compound & system & theory & remark & ω$_{harm}$ [cm⁻¹] \\
\hline
otherwise H-terminated Si(001)-2×1 & gain peak (mostly the Si-H stretch of SiH2 bonded to C and Cl) in the infrared difference spectrum (after less before, reacting groups only, field normal to the surface, 20 cm-1 line width) of the step SiH2Cl2(g) → SiH2Cl* + Cl* (at the two atoms of one dimer (bare Si and bare C)), cell covering 2.4 square nanometres & r²SCAN+rVV10 & the product may have lower forms & 2178 \\
amorphous SiO2 with 4.1 OH per nm² & band of the twist of CH2 bonded to C and Si (mixed with the rock of CH3 bonded to C; the lower in wavenumber of 2 such; one mode per cell) at the reacting site after the step O-H* + Si(nPr)Cl3 → O-Si(nPr)Cl2* + HCl, 1.5 nm² cell & r²SCAN+rVV10 & such values missed their lab check in r2SCAN+rVV10; one small patch, and a learned potential made the glass; the product may have lower forms & 1012 \\